DFT results

Ca3Bi2 (calcium bismuthide) (space group P-3m1, no. 164)
functional: r²SCAN+rVV10
mean atoms-in-molecules (AIM) basin volume for Ca: 16.9 Å3
mean atoms-in-molecules (AIM) basin volume for Bi: 62.1 Å3

Au9Zr (space group C2/m, no. 12)
functional: DFT (r2SCAN)
remark: metallic, and in good metals electrons carry most of the heat
Pugh's ductility index (B/G): 5.36
longitudinal sound velocity: 3.32 km s⁻¹
shear wave velocity: 1.28 km s⁻¹
average sound speed v_avg: 1.45 km s⁻¹
Debye temperature T_D: 166 K
minimal lattice thermal conductivity (k_min): 0.48 W/(m K)

SnPt5Sc6 (space group P2/m, no. 10)
functional: DFT (r2SCAN)
average Bader charge of Sc: 1.64 e
average Bader charge of Pt: -1.82 e
average Bader charge of Sn: -0.73 e

HgSbAs (space group P3m1, no. 156)
functional: hybrid DFT (HSE06)
calculated SOC-corrected band gap: 0.00 eV

RbCaCoH6 (space group F-43m)
functional: DFT (r2SCAN)
DOS effective mass m_d* of the conduction band: 2.0 m0
N_c at 300 K: 7.3e+19 cm⁻³
CB1–CB2 separation: 1.78 eV
energy offset between the first and second valence bands: 0.00 eV

SnAlGa2 (space group R-3m, no. 166)
functional: DFT (r2SCAN)
plasma energy: 9.49 eV
√⟨v_F²⟩: 13.3 ×10⁵ m/s
bulk resistivity × electron mean free path: 7.67 ×10⁻¹⁶ Ω m²
ω_p,min: 8.20 eV
maximum plasma frequency: 10.08 eV
ρλ along the most favorable axis: 6.96 ×10⁻¹⁶ Ω m²

Sn3NiZr5 (space group P63/mcm, no. 193), 119Sn Mössbauer parameters
functional: DFT (r2SCAN)
Sn IS vs. CaSnO3 or SnO2: 1.71 mm/s
quadrupole splitting (QS) at the Sn site: -0.92 mm/s
V_zz at the Sn nucleus: 9.99 ×10²¹ V/m²
quadrupole asymmetry parameter for tin: 0.85

NiV2O6 (space group C2/c)
functional: hybrid DFT (HSE06)
maximum absolute local magnetic moment on Ni (atomic-sphere integration): 1.71 μ_B